[r2SCAN meta-GGA] MgMnCu4 (F-43m): imaginary dielectric function ε2 (interband only) at 0.5 eV = 129, imaginary dielectric function ε2 (interband only) at 0.75 eV = 64, imaginary dielectric function ε2 (interband only) at 1 eV = 42, imaginary dielectric function ε2 (interband only) at 1.25 eV = 20, imaginary dielectric function ε2 (interband only) at 1.5 eV = 13, imaginary dielectric function ε2 (interband only) at 2 eV = 11
[r2SCAN meta-GGA] Li3Pd2Sn (Fddd, no. 70): imaginary dielectric function ε2 (interband only) at 3 eV = 7.5, imaginary dielectric function ε2 (interband only) at 5 eV = 5.4
[r2SCAN meta-GGA] Sr2Rh3Si (R-3m, no. 166): imaginary dielectric function ε2 (interband only) at 0.5 eV = 26, imaginary dielectric function ε2 (interband only) at 0.75 eV = 35, imaginary dielectric function ε2 (interband only) at 1 eV = 30, imaginary dielectric function ε2 (interband only) at 1.25 eV = 27, imaginary dielectric function ε2 (interband only) at 1.5 eV = 26, imaginary dielectric function ε2 (interband only) at 2 eV = 21
[r2SCAN meta-GGA] FeIr4Ga3 (P4/mmm, no. 123): imaginary dielectric function ε2 (interband only) at 0.5 eV = 26, imaginary dielectric function ε2 (interband only) at 0.75 eV = 22, imaginary dielectric function ε2 (interband only) at 1 eV = 22, imaginary dielectric function ε2 (interband only) at 1.25 eV = 23, imaginary dielectric function ε2 (interband only) at 1.5 eV = 22, imaginary dielectric function ε2 (interband only) at 2 eV = 18
[r2SCAN meta-GGA] CaMg2Ga2 (C2/m, no. 12): imaginary dielectric function ε2 (interband only) at 0.5 eV = 24, imaginary dielectric function ε2 (interband only) at 0.75 eV = 20, imaginary dielectric function ε2 (interband only) at 1 eV = 24, imaginary dielectric function ε2 (interband only) at 1.25 eV = 22, imaginary dielectric function ε2 (interband only) at 1.5 eV = 18, imaginary dielectric function ε2 (interband only) at 2 eV = 28
[r2SCAN meta-GGA] Sr2MgAg2 (C2/c, no. 15): imaginary dielectric function ε2 (interband only) at 0.5 eV = 91, imaginary dielectric function ε2 (interband only) at 0.75 eV = 54, imaginary dielectric function ε2 (interband only) at 1 eV = 36, imaginary dielectric function ε2 (interband only) at 1.25 eV = 23, imaginary dielectric function ε2 (interband only) at 1.5 eV = 15, imaginary dielectric function ε2 (interband only) at 2 eV = 7.4
[r2SCAN meta-GGA] Zr2Ru5ZnSi2 (P4/mbm): imaginary dielectric function ε2 (interband only) at 0.5 eV = 47, imaginary dielectric function ε2 (interband only) at 0.75 eV = 19, imaginary dielectric function ε2 (interband only) at 1 eV = 15, imaginary dielectric function ε2 (interband only) at 1.25 eV = 22, imaginary dielectric function ε2 (interband only) at 1.5 eV = 24, imaginary dielectric function ε2 (interband only) at 2 eV = 24
[r2SCAN meta-GGA] TiMo3B4 (Amm2, no. 38): imaginary dielectric function ε2 (interband only) at 0.5 eV = 67, imaginary dielectric function ε2 (interband only) at 0.75 eV = 53, imaginary dielectric function ε2 (interband only) at 1 eV = 37, imaginary dielectric function ε2 (interband only) at 1.25 eV = 31, imaginary dielectric function ε2 (interband only) at 1.5 eV = 26, imaginary dielectric function ε2 (interband only) at 2 eV = 22
[r2SCAN meta-GGA] ScZrNiCu (F-43m, no. 216): imaginary dielectric function ε2 (interband only) at 0.5 eV = 87, imaginary dielectric function ε2 (interband only) at 0.75 eV = 48, imaginary dielectric function ε2 (interband only) at 1 eV = 23, imaginary dielectric function ε2 (interband only) at 1.25 eV = 12, imaginary dielectric function ε2 (interband only) at 1.5 eV = 9.9, imaginary dielectric function ε2 (interband only) at 2 eV = 9.6
[r2SCAN meta-GGA] Ca3Ge2Si2 (C2/m, no. 12): imaginary dielectric function ε2 (interband only) at 3 eV = 15, imaginary dielectric function ε2 (interband only) at 5 eV = 7.0
[r2SCAN meta-GGA] TiTaAuC (R3m, no. 160): imaginary dielectric function ε2 (interband only) at 3 eV = 16, imaginary dielectric function ε2 (interband only) at 5 eV = 8.3
[r2SCAN meta-GGA] MgRhGa (P-6m2): imaginary dielectric function ε2 (interband only) at 3 eV = 13, imaginary dielectric function ε2 (interband only) at 5 eV = 7.4
[r2SCAN meta-GGA] Sr2Pt4Sn3Bi (P-4m2, no. 115): imaginary dielectric function ε2 (interband only) at 0.5 eV = 62, imaginary dielectric function ε2 (interband only) at 0.75 eV = 53, imaginary dielectric function ε2 (interband only) at 1 eV = 40, imaginary dielectric function ε2 (interband only) at 1.25 eV = 29, imaginary dielectric function ε2 (interband only) at 1.5 eV = 19, imaginary dielectric function ε2 (interband only) at 2 eV = 13
[r2SCAN meta-GGA] GdIr2B2 (Fddd): imaginary dielectric function ε2 (interband only) at 3 eV = 13, imaginary dielectric function ε2 (interband only) at 5 eV = 8.0
[r2SCAN+rVV10] SrPtBi3 (Pmn2_1, no. 31): imaginary dielectric function ε2 (interband only) at 0.5 eV = 60, imaginary dielectric function ε2 (interband only) at 0.75 eV = 40, imaginary dielectric function ε2 (interband only) at 1 eV = 25, imaginary dielectric function ε2 (interband only) at 1.25 eV = 27, imaginary dielectric function ε2 (interband only) at 1.5 eV = 22, imaginary dielectric function ε2 (interband only) at 2 eV = 17
[r2SCAN meta-GGA] Au5SnGe (P4/mmm, no. 123): imaginary dielectric function ε2 (interband only) at 3 eV = 13, imaginary dielectric function ε2 (interband only) at 5 eV = 4.8